Computed values

r2SCAN gives BiZn₂Y₅ (I4/mcm, tetragonal) a crystal density of 6.06 g/cm3, a decomposition energy (negative if stable) of -11 meV per atom, a cohesion energy of 3.74 eV per atom and a DOS at EF of 0.63 per eV per atom.